Calculated properties

With r2SCAN+rVV10+SOC, we obtain for the (100) surface of Pt4Cu5Ge [P-1] (8.5 Å film) a density of states within about 0.2 eV of the Fermi level of 0.394 states/eV per atom.

With r2SCAN, we obtain for a (11-20)-cut slab of Bi2HgSn (about 9 Å thick ({110} on the underlying cubic axes), with Mg for the outermost Hg) (remark: doubtful) a density of states within about 0.2 eV of the Fermi level of 0.507 states/eV per atom.